Simulation summary

Cu₂VO₄(OH) (space group #19) | r2SCAN+U | ΔH_f: -1.47 eV/atom
PdCu₂ (space group #139) | r2SCAN | volume-specific absorption cross-section σ_abs/V of a small sphere in H₂O (400–700 nm): 21 μm²/μm³ | volume-specific absorption cross-section σ_abs/V of a small sphere in H₂O (700–1350 nm): 4.3 μm²/μm³